Simulation summary

When a gadolinium dopant on a silicon site (Gd(Si)) in α-quartz silica (P3₂21, #154) is calculated with DD-RSH-CAM (remark: the carriers may be the host's own; a charge may not be stable; this method missed its lab check), the highest thermodynamically stable charge state is 3 e.
When dangling bond on a silicon atom with two Si and one O nearest neighbors, in the vicinity of the interface of the Si(001)/SiO₂/HfO₂ stack (0.6 Å into the Si from interface 1, the upper (001) face of Si against SiO2, total charge 0, reaction: Si• + NH3 → Si-NH2 + H) is calculated with r2SCAN (remark: one path at one site in one model; the bonds that change differ from those named; the released atom ends up bonded, not free; may include a change elsewhere in the stack; not checked against measurements), the energy of the transition state with respect to the neutral dangling bond plus free NH₃ is 0.40 eV.
We ran r2SCAN on a random zinc-blende GaAs0.25Sb0.75 alloy and found that its lattice parameter (a) is 6.015 Å, its As-Ga bond length (average) is 2.497 Å and its Ga-Sb bond length (average) is 2.643 Å.
When the aluminum interstitial (Alᵢ) in beta-silicon nitride (P6₃/m, #176) (each chemical potential set to the energy per atom of the pure element) is calculated with HSE06 (remark: a lower state may be missing; not checked against measurements), the formation energy at the VBM for charge state -4 is 23.97 eV.